1. PtIrTe₆(11-20) surface in R-3, film thickness 13.1 Å: DFT (PBEsol) E_surf 0.7 J/m2
2. NbFr₂Br₆(110) surface in Fm-3m, film thickness 7.6 Å: HISS theoretical bandgap energy 0.0 eV
3. Al₃Rh(11-20) surface in P6₃/mmc, film thickness 6.4 Å: HISS (remark: doubtful: it includes the strain energy of another functional's geometry) E_surf 1.5 J/m2
4. manganese tetraboride, (010) film, about 11 Å thick, with aluminum in place of the outermost boron: hybrid DFT (HSE06) (remark: doubtful) net magnetic moment μ 0.2 μ_B/atom
5. TaLaCa₂N₄ in Pmn2₁, neutral vacancy on the nitrogen sublattice (site 2 of 3), 32-site supercell: DD-r2SCANH (remark: doubtful) theoretical largest gap near E_F 1.202 eV
6. CrRbF₆(11-20) surface in R-3, film thickness 11.3 Å: rMS-RPBEl maximum local spin moment 0.985 μ_B
7. Nb₂CSe₂ in P-3m1, nitrogen substituting for carbon, doped with 25% nitrogen: DFT-LDA electronic density of states near the Fermi level (within about 0.4 eV) 0.243 states/eV per atom
8. Hf2V3Rh in R-3m, Sc substituting for Hf, 1 in 8: DFT (PBEsol) (remark: doubtful: the average over energy may be far from the value at the Fermi level itself, and can even change the other way) electronic density of states near the Fermi level (within about 0.4 eV) 0.978 states/eV per atom
9. InRhFeHf in F-43m, aluminum substituting for indium, 1 of 8 replaced: DFT (PBEsol) (remark: doubtful: the average over energy may be far from the value at the Fermi level itself, and can even change the other way) electronic density of states near the Fermi level (within about 0.4 eV) 0.425 states/eV per atom
10. BaPtIn3 in P4/nmm, neutral In vacancy (next to 4 Pt), 30-atom cell, from the pure elements: DFT (PBEsol) formation energy 2.2 eV
11. Cu₂AgSrSb₂ in P-3m1, gallium substituting for antimony, 1 of 8 replaced: DFT (PBEsol) substitutional energy 0.4 eV
12. TiAg4 in I4/m: DFT (r2SCAN) (remark: doubtful: the average over energy may be far from the value at the Fermi level itself, and can even change the other way) electronic density of states near the Fermi level (within about 0.2 eV) 0.633 states/eV per atom
13. MoNbS₂Se₂ in Pm: BEEF-vdW electronic density of states near the Fermi level (within about 0.4 eV) 0.377 states/eV per atom
14. CdK₂AsH in P2₁/m, neutral cadmium self-interstitial, 30-atom supercell, referenced to the pure elements: BLYP+D3 (remark: doubtful: it includes the strain energy of another functional's geometry) formation energy 1.2 eV
15. vanadyl molybdate in P4/n, iron substituting for vanadium, 1 of 4 replaced: DFT (r2SCAN) net μ_spin per cell 7 μ_B, maximum local spin moment 3.736 μ_B
16. Ni₃Co₄Ir(11-20) surface in P3m1, film thickness 3.8 Å: BLYP E_vac − E_F 3.9 eV
17. SrCuO2 in Cmcm, Rb substituting for Sr, 1 in 8: DFT (r2SCAN) electronic density of states near the Fermi level (within about 0.4 eV) 0.164 states/eV per atom
18. Be₂BaN₂(101) surface in I4/mcm, film thickness 7.0 Å: hybrid DFT (HSE06) avg. NN distance r_NN 1.785 Å, film thickness measured between the outermost atomic centers 5.222 Å, shortest interatomic distance d_min 1.494 Å
19. SnHgCa₂(110) surface in Fm-3m, film thickness 13.3 Å: rev-vdW-DF2 (remark: doubtful: it includes the strain energy of another functional's geometry) E_surf 0.7 J/m2
20. Ca2RuZn3 in R-3m, neutral Ca-on-Ru antisite, 24-atom cell, from the pure elements: SG4 (remark: doubtful: it includes the strain energy of another functional's geometry) formation energy 1.5 eV
21. In2Al2AsSb3 in P3m1, neutral As-on-Sb antisite (site 1 of 3), 32-atom cell: DFT (PBEsol) theoretical HOMO-LUMO gap 0.000 eV
22. AgTl₂KH₄ in Imm2: WC mean atomic volume 18 A^3/atom
23. RhCo7 in P-6m2, Al substituting for Co (site 1 of 3), 1 in 21: DFT (PBEsol) substitutional energy -1.0 eV
24. Al₄CuPdY₂(010) surface in Amm2, film thickness 6.4 Å: AM05 (remark: doubtful: it includes the strain energy of another functional's geometry) E_surf 1.7 J/m2
25. ordered Hf₀.₇₅Ti₀.₂₅S₁.₅Se₀.₅ in Cm, sheet, 1-layer slab: DFT-LDA VBM depth below vacuum 6.1 eV
26. SnAu₂SrS₄(010) surface in I222, film thickness 11.4 Å: PET-OMat-S (machine-learned potential) E_surf 0.3 J/m2
27. Mg2Y3In in P-3m1: DFT (PBEsol) theoretical bandgap energy 0.0 eV
28. ZnSrF₄(001) surface in I4₁/a, film thickness 11.6 Å: DFT (r2SCAN) conduction band minimum below the vacuum level 2.7 eV
29. ZrFe₂SrO₆ in Pmn2₁: optPBE-vdW (remark: not the ground state) net magnetic moment μ 0.6 μ_B/atom
30. Ni₆Fe₅Mn in C2/m: DFT (r2SCAN) theoretical bandgap energy 0.0 eV
31. Al₄Pd₃PtCa₂ in P-4m2, neutral palladium on the platinum site, 40-site supercell: r2SCAN+rVV10 electronic density of states near the Fermi level (within about 0.4 eV) 0.453 states/eV per atom
32. Pt₄CoFe₅(110) surface in Pmmm, film thickness 8.6 Å: DFT (PBEsol) theoretical bandgap energy 0.0 eV